Task: estimate the HSE06@PBE result for a sheet of InGaS2 [P63mc] (3 layers).
Answer: computed E_g (direct) 1.956 eV

Task: estimate the HISS result for a 2D form of ClOSc [Pmmn, orthorhombic] (2-layer-thick film).
Answer: computed E_g (direct) 6.905 eV

Task: estimate the r²SCAN+D3(BJ) result for a 2D form of BiGeTe₃ [P3̄1m, trigonal] (layer count 1).
Answer: computed E_g (direct) 1.726 eV

Q: What does r²SCAN+D3(BJ) give for a 2D form of OSbSe [C2, monoclinic] (2-layer-thick film)?
A: The computed E_g (direct) is 1.926 eV.

Q: What does HSE12 give for KCaBr3 [R-3]?
A: The computed E_g (direct) is 6.253 eV.

Task: estimate the PBEsol result for LiLuTe₂(112̄0) surface [R3̄m, rhombohedral] (film thickness 6.3 Å).
Answer: computed E_g (direct) 0.680 eV

Task: estimate the HSE06 result for CuH₆IrK₂(112̄0) surface [P3̄m1, trigonal] (film thickness 5.6 Å).
Answer: computed E_g (direct) 3.269 eV

Q: What does HSE06 give for ordered BeSe₀.₅Te₀.₅ [I4̄2d, tetragonal]?
A: The computed E_g (direct) is 2.928 eV.

Q: What does HSE12 give for GaHSiSr(112̄0) surface [P3m1, trigonal] (film thickness 8.3 Å)?
A: The computed E_g (direct) is 1.280 eV.

Q: What does HSE06 give for CuGaIrV [F4̄3m, cubic] (remark: doubtful)?
A: The computed E_g (direct) is 1.209 eV.

Task: estimate the r2SCAN result for AgPSr [P6₃/mmc, hexagonal].
Answer: computed E_g (direct) 0.593 eV

Q: What does PBEsol give for the (100) surface of HgZn4Te5 [I-4m2] (4.4 Å film)?
A: The computed E_g (direct) is 1.765 eV.

Task: estimate the HSE06 result for BaCaP₂Zn(100) surface [Cmc2₁, orthorhombic] (film thickness 8.3 Å).
Answer: computed E_g (direct) 1.470 eV

Task: estimate the HSE06 result for the (110) surface of Li2CaBr4 [C2/m] (8.1 Å film).
Answer: computed E_g (direct) 5.646 eV

Q: What does HSE06 give for CaF₆Sn(001) surface [Fm3̄m, cubic] (film thickness 8.4 Å)?
A: The computed E_g (direct) is 7.608 eV.

Task: estimate the HSE06 result for Ag₂Se₃Sn(010) surface [Imm2, orthorhombic] (film thickness 6.3 Å).
Answer: computed E_g (direct) 0.924 eV

Q: What does r²SCAN+D3(BJ)+SOC give for a 2D form of ordered Hf₀.₆Zr₀.₄S₀.₈Se₁.₂ [Cm, monoclinic] (2-layer-thick film)?
A: The computed E_g (direct) is 0.856 eV.

Q: What does PBEsol give for AlBCu₂S₄(100) surface [I4̄, tetragonal] (film thickness 5.1 Å) (remark: doubtful: the cells may differ in a second way, such as a distortion that only some of them made, so their differences needn't come from the stated change)?
A: The computed E_g (direct) is 0.892 eV.

Q: What does HSE06 give for CaPb₂Te₃ [P3̄m1, trigonal]?
A: The computed E_g (direct) is 1.624 eV.

Q: What does HSE06 give for BaSr3S4 [P4/mmm]?
A: The computed E_g (direct) is 3.289 eV and the directionally averaged hole effective mass (harmonic mean) is 0.543 m_e.

Task: estimate the r2SCAN result for AgI₂Rb(100) surface [I4̄m2, tetragonal] (film thickness 6.7 Å) (remark: doubtful: the cell's symmetry or starting geometry may have kept it from a lower structure).
Answer: computed E_g (direct) 2.657 eV

Task: estimate the r2SCAN result for AsAuSr(112̄0) surface [P6̄m2, hexagonal] (film thickness 8.9 Å).
Answer: computed E_g (direct) 0.496 eV

Task: estimate the HISS+SOC result for Ca2LaBiO6 [R-3].
Answer: computed E_g (direct) 5.109 eV

Q: What does HSE06 give for a (010)-oriented slab of CGe₉ (roughly 8 angstroms thick)?
A: The computed E_g (direct) is 0.506 eV.

Q: What does HSE06 give for AlNaPo₂ [I4/mcm, tetragonal]?
A: The computed E_g (direct) is 1.405 eV and the directionally averaged hole effective mass (harmonic mean) is 0.183 m_e.

Task: estimate the r2SCAN result for a (112̄0)-oriented slab of CuO₂Sc (approximately 10 Å thick, with In on the outermost Sc sites).
Answer: computed E_g (direct) 1.209 eV

Task: estimate the HISS+SOC result for AgLaSe₃Sr(100) surface [P2₁/m, monoclinic] (film thickness 7.6 Å).
Answer: computed E_g (direct) 2.306 eV

Q: What does HSE06 give for the (110) surface of Pb2Sn4S3Se3 [P2/m] (3.6 Å film)?
A: The computed E_g (direct) is 1.067 eV.

Q: What does HSE03 give for As₄GaIn₄N(100) surface [I4̄, tetragonal] (film thickness 9.1 Å)?
A: The computed E_g (direct) is 1.449 eV.

Q: What does r2SCAN give for GeHfN₂O(010) surface [Cc, monoclinic] (film thickness 6.2 Å) (remark: doubtful: the cells may differ in a second way, such as a distortion that only some of them made, so their differences needn't come from the stated change)?
A: The computed E_g (direct) is 2.308 eV.

Q: What does PBEsol give for BiCdClS₂ [C2/m, monoclinic]?
A: The computed E_g (direct) is 1.730 eV.

Task: estimate the HSE06 result for the (001) surface of Ba5P4 [Cmce] (16.7 Å film).
Answer: computed E_g (direct) 1.297 eV